Calculated properties

Compound	Symmetry	System	Theory	Remark	Result
Ruddlesden-Popper barium orthostannate	No. 139	under biaxial strain of +1.6% in the (001) plane, other dimensions fixed	HSE06+BSE	-	BSE refractive index at 589 nm 2.149
monoclinic Ge$_2$PtSe$_2$S$_4$	No. 8	-	r²SCAN-L	doubtful: it includes the strain energy of another functional's geometry	ΔE$_{mix}$ vs. C2/m Ge$_2$PtS$_6$ and C2/m Ge$_2$PtSe$_6$ 11.76 meV atom⁻¹